First-principles data

ordered HfS0.5Se1.5 (Pm), Te_Se (site 1 of 3), sublattice concentration 1/12 | rev-vdW-DF2 | substitutional energy: 0.88 eV
Ba2CaWO6 (I4/m), K_Ba, sublattice concentration 1/6 | PW91 (remark: doubtful: it includes the strain energy of another functional's geometry) | substitutional energy: 4.27 eV
rock-salt LuSe (Fm-3m), Y substituting for Lu, 1 in 16 | PBEsol (remark: doubtful: it includes the strain energy of another functional's geometry) | substitutional energy: -0.47 eV
CuBiSCl2 (Cmcm), Se substituting for S, 1 in 6 | PBE+D3 (remark: doubtful: it includes the strain energy of another functional's geometry) | substitutional energy: 0.51 eV
Ga7P6As (Cm), Ge substituting for Ga (site 2 of 4), 1 in 14 | PW91 (remark: doubtful: it includes the strain energy of another functional's geometry) | substitutional energy: 1.46 eV
InGa2As2Sb (P3m1), Se_Sb, sublattice concentration 1/4 | MACE-MPA-0 (machine-learned potential) | substitutional energy: -0.36 eV
SnSSe (Cm), Br_Se (site 4 of 4), sublattice concentration 1/8 | r2SCAN+D3(BJ) (remark: doubtful: it includes the strain energy of another functional's geometry) | substitutional energy: -0.21 eV
SnGe (P3m1), Pb substituting for Ge (site 1 of 3), 1 in 12 | r2SCAN+rVV10 | substitutional energy: 0.54 eV
Ca3CdO4 (Cmmm), Cl substituting for O (next to 5 Ca and 1 Cd), 1 in 16 | PBE+D3(BJ) (remark: doubtful: it includes the strain energy of another functional's geometry) | substitutional energy: 3.60 eV
hexagonal VB2, C_B, sublattice concentration 1/16 | PBE (remark: doubtful: it includes the strain energy of another functional's geometry) | substitutional energy: 2.06 eV
PdTeSe (P3m1), P substituting for Se, 1 in 9 | PET-OMAD-S (machine-learned potential) | substitutional energy: 0.51 eV
ordered Ge1.5Si1.5N4 (P-6), Bi_Ge, sublattice concentration 1/6 | revPBE (remark: doubtful: it includes the strain energy of another functional's geometry) | substitutional energy: 5.00 eV
TiSnS4 (P2/m), Ga_Sn, sublattice concentration 1/4 | PBE+D3(BJ) | substitutional energy: 0.23 eV
InGaPAs (Pm), Sb substituting for As (site 2 of 3), 1 in 6 | PBE | substitutional energy: 0.47 eV
ordered ZnSe0.5Te0.5 (P3m1), Ag_Zn (next to 3 Se and 1 Te), sublattice concentration 1/18 | PBEsol | substitutional energy: 1.21 eV
Fe3Ga (P4/mmm), Al substituting for Ga, under -0.75% of biaxial strain in the (001) plane, 1 in 8 | MACE-MPA-0 (machine-learned potential) | substitutional energy: -0.31 eV